Simulation summary

compound & system & functional & remark & result \\
\hline
a free-standing (100) film of 8 cation layers cut from tetragonal (P42/nmc) ZrO2 & indexed on a 3.6 × 3.6 × 5.2 Å cell, with 3 NH3 taken up on each face per 37 Å² cell & r²SCAN+rVV10 & not checked against measurements; rough, as the bare film leaves this phase & energy change from the bare film (per NH3 taken up, negative if favorable) -0.930 eV \\
T-phase (P42/nmc) Hf$_{0.5}$Zr$_{0.5}$O$_{2}$ (100) film with 8 layers of metal ions and vacuum on both sides & indices based on a 3.6 × 3.6 × 5.2 Å unit cell, layered Hf/Zr ordering, 3 adsorbed H$_{2}$O per face, 37 Å² surface cell & r²SCAN on r²SCAN+rVV10 geometries & the same calculation in r2SCAN+rVV10 missed its lab check; it may have no barrier to the lower form; rough, as the bare film leaves this phase; only metastable & energy change from the bare film (per H2O taken up, negative if favorable) -1.208 eV \\
a free-standing (111) film of 5 cation layers cut from rhombohedral (R3) HfO2 & indexed on a 5.1 × 5.1 × 5.1 Å cell, with 4 H2O taken up on each face per 44 Å² cell, faces named by its polarization as cut & PBEsol on r²SCAN+rVV10 geometries & the same calculation in r2SCAN+rVV10 missed its lab check; the film left that phase as it relaxed, and what it became depends on the search; rough, as the bare film leaves this phase & energy change from the bare film (per H2O taken up, negative if favorable) -1.116 eV \\